DFT results

[LDA] RP Ca4Zr3O10, zero-stress P21/c geometry, axes as in the high-symmetry RP parent cell, a ≤ b (remark: the same calculation in r2SCAN+rVV10 missed its lab check; the Ruddlesden-Popper cell can't hold tilts that may lower it): frequency of the soft mode polarized along a = 205 1/cm, wavenumber of the soft transverse optical phonon polarised along b = 205 1/cm, soft-mode frequency along the c axis = 89 1/cm, relative weight of the soft mode in the phonon part of the permittivity (E ∥ a) = 0.15, ratio of the soft-mode dielectric strength to the ionic permittivity along b = 0.15, soft-mode dielectric strength normalised to the sum over all polar phonons (E ∥ c) = 0.14
[r2SCAN+rVV10] perovskite phase of LaAlO3, epitaxial (001) film, 0% in-plane biaxial strain, C2/c symmetry, axes a_pc ≤ b_pc (remark: this method missed its lab check; its symmetry isn't settled; r2SCAN+rVV10 missed a lab check of how strain shifts anatase's soft mode): frequency of the soft mode polarized along a = 169 1/cm, wavenumber of the soft transverse optical phonon polarised along b = 169 1/cm, soft-mode frequency along the c axis = 169 1/cm, relative weight of the soft mode in the phonon part of the permittivity (E ∥ a) = 0.31, ratio of the soft-mode dielectric strength to the ionic permittivity along b = 0.31, soft-mode dielectric strength normalised to the sum over all polar phonons (E ∥ c) = 0.27
[PBEsol] perovskite SrTiO3/CaTiO3 (111) superlattice, alternating layers 1 and 3 cation planes thick, no external stress, P21 structure, pseudocubic setting with a ≤ b ≤ c (remark: the same calculation in r2SCAN+rVV10 missed its lab check; functionals disagree on how polar it is; the cell is polar, so this may be a frozen ferroelectric's response; omits the quantum motion that keeps real SrTiO3 non-polar): frequency of the soft mode polarized along a = 59 1/cm, wavenumber of the soft transverse optical phonon polarised along b = 83 1/cm, soft-mode frequency along the c axis = 83 1/cm, relative weight of the soft mode in the phonon part of the permittivity (E ∥ a) = 0.95, ratio of the soft-mode dielectric strength to the ionic permittivity along b = 0.58, soft-mode dielectric strength normalised to the sum over all polar phonons (E ∥ c) = 0.58
[LDA] rutile TiO2 supercell (12 formula units) containing 1 oxygen vacancy and 2 Al substituting for Ti, single SQS, zero stress, space group P1, ideal rutile axes with a ≤ b (remark: the same calculation in r2SCAN+rVV10 missed its lab check; the cell is polar, so this may be a frozen ferroelectric's response; undoped rutile TiO2 comes out much too soft): frequency of the soft mode polarized along a = 68 1/cm, wavenumber of the soft transverse optical phonon polarised along b = 68 1/cm, soft-mode frequency along the c axis = 100 1/cm, relative weight of the soft mode in the phonon part of the permittivity (E ∥ a) = 0.20, ratio of the soft-mode dielectric strength to the ionic permittivity along b = 0.24, soft-mode dielectric strength normalised to the sum over all polar phonons (E ∥ c) = 0.57
[PBEsol] rutile TiO2 supercell (16 formula units) containing 1 oxygen vacancy and 1 Mg substituting for Ti, most stable configuration found, cell and ions fully relaxed, Cm symmetry, ideal rutile axes (a ≤ b) (remark: the same calculation in r2SCAN+rVV10 missed its lab check; the cell is polar, so this may be a frozen ferroelectric's response; undoped rutile TiO2 comes out much too soft): frequency of the soft mode polarized along a = 55 1/cm, wavenumber of the soft transverse optical phonon polarised along b = 55 1/cm, soft-mode frequency along the c axis = 109 1/cm, relative weight of the soft mode in the phonon part of the permittivity (E ∥ a) = 0.45, ratio of the soft-mode dielectric strength to the ionic permittivity along b = 0.45, soft-mode dielectric strength normalised to the sum over all polar phonons (E ∥ c) = 0.47
[LDA] perovskite-phase BaTiO3 with Ge occupying 1 of the Ti sites in 8 formula units, R3m phase, no external stress, a ≤ b ≤ c in pseudocubic notation (remark: the same calculation in r2SCAN+rVV10 missed its lab check; the cell is polar, so this may be a frozen ferroelectric's response): frequency of the soft mode polarized along a = 134 1/cm, wavenumber of the soft transverse optical phonon polarised along b = 134 1/cm, soft-mode frequency along the c axis = 134 1/cm, relative weight of the soft mode in the phonon part of the permittivity (E ∥ a) = 0.44, ratio of the soft-mode dielectric strength to the ionic permittivity along b = 0.44, soft-mode dielectric strength normalised to the sum over all polar phonons (E ∥ c) = 0.44
[r2SCAN+rVV10] a (111) superlattice of rock-salt SrO and BaO, 2 and 1 cation planes in turn, stress-free, space group P-3m1, pseudocubic axes a ≤ b ≤ c (remark: this method missed its lab check): frequency of the soft mode polarized along a = 184 1/cm, wavenumber of the soft transverse optical phonon polarised along b = 184 1/cm, soft-mode frequency along the c axis = 184 1/cm, relative weight of the soft mode in the phonon part of the permittivity (E ∥ a) = 0.60, ratio of the soft-mode dielectric strength to the ionic permittivity along b = 0.60, soft-mode dielectric strength normalised to the sum over all polar phonons (E ∥ c) = 0.60
[LDA] rutile TiO2 supercell (8 formula units) containing 1 oxygen vacancy and 2 La substituting for Ti, most stable ordering in the search, (001) layer under +2% equibiaxial strain, P1 phase, a ≤ b along the ideal rutile axes (remark: the same calculation in r2SCAN+rVV10 missed its lab check; the rutile cell is partly reconstructed; r2SCAN+rVV10 missed a lab check of how strain shifts anatase's soft mode; undoped rutile TiO2 comes out much too soft): frequency of the soft mode polarized along a = 181 1/cm, wavenumber of the soft transverse optical phonon polarised along b = 181 1/cm, soft-mode frequency along the c axis = 134 1/cm, relative weight of the soft mode in the phonon part of the permittivity (E ∥ a) = 0.14, ratio of the soft-mode dielectric strength to the ionic permittivity along b = 0.11, soft-mode dielectric strength normalised to the sum over all polar phonons (E ∥ c) = 0.16
[LDA] perovskite-phase SrTiO3 with Ce occupying 1 of the Ti sites in 8 formula units, stress-free, space group R3, pseudocubic axes a ≤ b ≤ c (remark: the same calculation in r2SCAN+rVV10 missed its lab check; the cell is polar, so this may be a frozen ferroelectric's response; omits the quantum motion that keeps real SrTiO3 non-polar): frequency of the soft mode polarized along a = 167 1/cm, wavenumber of the soft transverse optical phonon polarised along b = 167 1/cm, soft-mode frequency along the c axis = 167 1/cm, relative weight of the soft mode in the phonon part of the permittivity (E ∥ a) = 0.12, ratio of the soft-mode dielectric strength to the ionic permittivity along b = 0.12, soft-mode dielectric strength normalised to the sum over all polar phonons (E ∥ c) = 0.12
[LDA] perovskite-phase CaTiO3 with La occupying 1 of the Ca sites and Ga occupying 1 of the Ti sites in 8 formula units, one SQS supercell relaxed to zero stress, P1 symmetry, pseudocubic a ≤ b ≤ c (remark: the same calculation in r2SCAN+rVV10 missed its lab check; the cell is polar, so this may be a frozen ferroelectric's response): frequency of the soft mode polarized along a = 141 1/cm, wavenumber of the soft transverse optical phonon polarised along b = 79 1/cm, soft-mode frequency along the c axis = 95 1/cm, relative weight of the soft mode in the phonon part of the permittivity (E ∥ a) = 0.29, ratio of the soft-mode dielectric strength to the ionic permittivity along b = 0.46, soft-mode dielectric strength normalised to the sum over all polar phonons (E ∥ c) = 0.22
[PBEsol] anatase-structured TiO2, C2/c film, (112) orientation, biaxial strain of +2%, a ≤ b along the ideal anatase axes (remark: the same calculation in r2SCAN+rVV10 missed its lab check; r2SCAN+rVV10 missed a lab check of how strain shifts anatase's soft mode): frequency of the soft mode polarized along a = 212 1/cm, wavenumber of the soft transverse optical phonon polarised along b = 212 1/cm, soft-mode frequency along the c axis = 315 1/cm, relative weight of the soft mode in the phonon part of the permittivity (E ∥ a) = 0.47, ratio of the soft-mode dielectric strength to the ionic permittivity along b = 0.47, soft-mode dielectric strength normalised to the sum over all polar phonons (E ∥ c) = 0.96
[PBEsol] anatase TiO2:Y,Mo (2 Y and 1 Mo at Ti sites, 8-formula-unit cell), most stable arrangement identified, P1 cell fully relaxed at 0 GPa, ideal anatase axis convention with a ≤ b (remark: the same calculation in r2SCAN+rVV10 missed its lab check; the anatase cell is partly reconstructed; the cell is polar, so this may be a frozen ferroelectric's response): frequency of the soft mode polarized along a = 224 1/cm, wavenumber of the soft transverse optical phonon polarised along b = 62 1/cm, soft-mode frequency along the c axis = 146 1/cm, relative weight of the soft mode in the phonon part of the permittivity (E ∥ a) = 0.17, ratio of the soft-mode dielectric strength to the ionic permittivity along b = 0.18, soft-mode dielectric strength normalised to the sum over all polar phonons (E ∥ c) = 0.11
[r2SCAN+rVV10] rutile TiO2 supercell (24 formula units) containing 1 oxygen vacancy and 2 Y substituting for Ti, lowest-energy configuration in the search, zero-stress geometry, symmetry P1, a ≤ b along the parent rutile axes (remark: this method missed its lab check; the rutile cell can't hold a distortion that may lower it; the cell is polar, so this may be a frozen ferroelectric's response; undoped rutile TiO2 comes out much too soft): frequency of the soft mode polarized along a = 125 1/cm, wavenumber of the soft transverse optical phonon polarised along b = 39 1/cm, soft-mode frequency along the c axis = 39 1/cm, relative weight of the soft mode in the phonon part of the permittivity (E ∥ a) = 0.08, ratio of the soft-mode dielectric strength to the ionic permittivity along b = 0.29, soft-mode dielectric strength normalised to the sum over all polar phonons (E ∥ c) = 0.26
[PBEsol] perovskite-phase SrTiO3 with Hf occupying 7 of the Ti sites in 8 formula units, one stress-free SQS supercell, P-1 symmetry, a_pc ≤ b_pc ≤ c_pc (remark: the same calculation in r2SCAN+rVV10 missed its lab check; omits the quantum motion that keeps real SrTiO3 non-polar): frequency of the soft mode polarized along a = 163 1/cm, wavenumber of the soft transverse optical phonon polarised along b = 83 1/cm, soft-mode frequency along the c axis = 87 1/cm, relative weight of the soft mode in the phonon part of the permittivity (E ∥ a) = 0.12, ratio of the soft-mode dielectric strength to the ionic permittivity along b = 0.20, soft-mode dielectric strength normalised to the sum over all polar phonons (E ∥ c) = 0.15
[PBEsol] rutile-type TiO2–SiO2 superlattice with (100) interfaces, stacking: 1/3 cation planes, applied stress: none, space group: P2/m, reference axes: ideal rutile cell (remark: the same calculation in r2SCAN+rVV10 missed its lab check; undoped rutile TiO2 comes out much too soft): frequency of the soft mode polarized along a = 296 1/cm, wavenumber of the soft transverse optical phonon polarised along b = 296 1/cm, soft-mode frequency along the c axis = 81 1/cm, relative weight of the soft mode in the phonon part of the permittivity (E ∥ a) = 0.15, ratio of the soft-mode dielectric strength to the ionic permittivity along b = 0.40, soft-mode dielectric strength normalised to the sum over all polar phonons (E ∥ c) = 0.92
[LDA] defective SrTiO3 in the perovskite structure with 1 O vacancy and 1 Ti-site Zn per 8 f.u., most stable configuration found, stress-free, Pm symmetry, pseudocubic setting (a ≤ b ≤ c) (remark: the same calculation in r2SCAN+rVV10 missed its lab check; the cell is polar, so this may be a frozen ferroelectric's response; omits the quantum motion that keeps real SrTiO3 non-polar): frequency of the soft mode polarized along a = 102 1/cm, wavenumber of the soft transverse optical phonon polarised along b = 90 1/cm, soft-mode frequency along the c axis = 89 1/cm, relative weight of the soft mode in the phonon part of the permittivity (E ∥ a) = 0.26, ratio of the soft-mode dielectric strength to the ionic permittivity along b = 0.16, soft-mode dielectric strength normalised to the sum over all polar phonons (E ∥ c) = 0.53
[r2SCAN+rVV10] lanthanum- and fluorine-doped TiO2 anatase (1 La in place of titanium and 1 F in place of oxygen in 8 formula units), energetically most favorable arrangement found, no external stress, Cm space group, axes of the anatase parent cell with a ≤ b (remark: this method missed its lab check; functionals give different space groups; the cell is polar, so this may be a frozen ferroelectric's response): frequency of the soft mode polarized along a = 142 1/cm, wavenumber of the soft transverse optical phonon polarised along b = 28 1/cm, soft-mode frequency along the c axis = 243 1/cm, relative weight of the soft mode in the phonon part of the permittivity (E ∥ a) = 0.11, ratio of the soft-mode dielectric strength to the ionic permittivity along b = 0.11, soft-mode dielectric strength normalised to the sum over all polar phonons (E ∥ c) = 0.16
[PBEsol] anatase-type TiO2–GeO2 superlattice with (001) stacking, repeated bilayers of 2 and 2 cation planes, free of stress, P21/m symmetry, axes follow the ideal anatase cell, labeled so that a ≤ b (remark: the same calculation in r2SCAN+rVV10 missed its lab check): frequency of the soft mode polarized along a = 282 1/cm, wavenumber of the soft transverse optical phonon polarised along b = 293 1/cm, soft-mode frequency along the c axis = 450 1/cm, relative weight of the soft mode in the phonon part of the permittivity (E ∥ a) = 0.39, ratio of the soft-mode dielectric strength to the ionic permittivity along b = 0.56, soft-mode dielectric strength normalised to the sum over all polar phonons (E ∥ c) = 0.98
[r2SCAN+rVV10] perovskite CaTiO3 with 6 La for Ca and 6 Al for Ti in 8 formula units, one quasi-random cell, stress-free, space group Amm2, pseudocubic axes a ≤ b ≤ c (remark: this method missed its lab check): frequency of the soft mode polarized along a = 166 1/cm, wavenumber of the soft transverse optical phonon polarised along b = 162 1/cm, soft-mode frequency along the c axis = 162 1/cm, relative weight of the soft mode in the phonon part of the permittivity (E ∥ a) = 0.52, ratio of the soft-mode dielectric strength to the ionic permittivity along b = 0.32, soft-mode dielectric strength normalised to the sum over all polar phonons (E ∥ c) = 0.32
[r2SCAN+rVV10] rutile-type TiO2–SnO2 superlattice with (100) interfaces, alternating 1 and 3 cation layers, zero stress, space group P2, axes of the ideal rutile cell (remark: this method missed its lab check; undoped rutile TiO2 comes out much too soft): frequency of the soft mode polarized along a = 251 1/cm, wavenumber of the soft transverse optical phonon polarised along b = 241 1/cm, soft-mode frequency along the c axis = 120 1/cm, relative weight of the soft mode in the phonon part of the permittivity (E ∥ a) = 0.63, ratio of the soft-mode dielectric strength to the ionic permittivity along b = 0.42, soft-mode dielectric strength normalised to the sum over all polar phonons (E ∥ c) = 0.11
[LDA] rutile TiO2 supercell (8 formula units) containing 1 oxygen vacancy and 2 Ga substituting for Ti, (101) epilayer commensurately strained on SnO2, most stable atomic arrangement identified, sp. gr. P1, crystallographic axes of ideal rutile (remark: the same calculation in r2SCAN+rVV10 missed its lab check; for one orientation of the dopants; the cell is polar, so this may be a frozen ferroelectric's response; r2SCAN+rVV10 missed a lab check of how strain shifts anatase's soft mode; undoped rutile TiO2 comes out much too soft): frequency of the soft mode polarized along a = 74 1/cm, wavenumber of the soft transverse optical phonon polarised along b = 74 1/cm, soft-mode frequency along the c axis = 104 1/cm, relative weight of the soft mode in the phonon part of the permittivity (E ∥ a) = 0.26, ratio of the soft-mode dielectric strength to the ionic permittivity along b = 0.19, soft-mode dielectric strength normalised to the sum over all polar phonons (E ∥ c) = 0.38
[PBEsol] anatase TiO2:Sn (5 Sn_Ti per 8 f.u.), one SQS realization, zero-stress geometry, s.g. P2, axes in the parent anatase setting with a ≤ b (remark: the same calculation in r2SCAN+rVV10 missed its lab check): frequency of the soft mode polarized along a = 253 1/cm, wavenumber of the soft transverse optical phonon polarised along b = 253 1/cm, soft-mode frequency along the c axis = 299 1/cm, relative weight of the soft mode in the phonon part of the permittivity (E ∥ a) = 0.19, ratio of the soft-mode dielectric strength to the ionic permittivity along b = 0.19, soft-mode dielectric strength normalised to the sum over all polar phonons (E ∥ c) = 0.14
[PBEsol] perovskite phase of CaHfO3, epitaxial (001) film, -1% in-plane biaxial strain, P21/m symmetry, axes a_pc ≤ b_pc (remark: the same calculation in r2SCAN+rVV10 missed its lab check; r2SCAN+rVV10 missed a lab check of how strain shifts anatase's soft mode): frequency of the soft mode polarized along a = 187 1/cm, wavenumber of the soft transverse optical phonon polarised along b = 88 1/cm, soft-mode frequency along the c axis = 111 1/cm, relative weight of the soft mode in the phonon part of the permittivity (E ∥ a) = 0.23, ratio of the soft-mode dielectric strength to the ionic permittivity along b = 0.18, soft-mode dielectric strength normalised to the sum over all polar phonons (E ∥ c) = 0.10
[PBEsol] anatase TiO2:Ca,Ta (1 Ca and 2 Ta at Ti sites, 8-formula-unit cell), most stable arrangement identified, P1 cell fully relaxed at 0 GPa, ideal anatase axis convention with a ≤ b (remark: the same calculation in r2SCAN+rVV10 missed its lab check; the cell is polar, so this may be a frozen ferroelectric's response): frequency of the soft mode polarized along a = 238 1/cm, wavenumber of the soft transverse optical phonon polarised along b = 157 1/cm, soft-mode frequency along the c axis = 266 1/cm, relative weight of the soft mode in the phonon part of the permittivity (E ∥ a) = 0.34, ratio of the soft-mode dielectric strength to the ionic permittivity along b = 0.11, soft-mode dielectric strength normalised to the sum over all polar phonons (E ∥ c) = 0.12